Calculated properties

Hf2N2O (C2/m) | r²SCAN | mean first-shell distance at the Hf site 2.225 angstrom
IrHf5 (C2/m) | r²SCAN | mean first-shell distance at the Hf site 3.195 angstrom
Hf3Ni4Zn2 (C2/m) | r²SCAN | mean first-shell distance at the Hf site 2.831 angstrom